Calculated properties

cobalt disilicide in Fm-3m, no. 225, (111) cleavage through a layer of substitutional Ga on Si sites, fluorite-type structure, 2.05 Ga per nm² or 1 per 4 primitive cells of the plane, neutral cell, cut between atomic planes 1.53 Å apart, with Si outermost on both sides; RPBE on rescaled r2SCAN geometries (remark: not checked against measurements); change in unrelaxed cleavage energy per Ga atom with respect to the pristine crystal: -0.44 eV; ideal cleavage strength (rigid separation, estimated at the opening where the r2SCAN stress peaks): 23.4 GPa; relative shift of the maximum traction from the pure-crystal value, estimated at the opening of maximum traction in r2SCAN: -7.0 %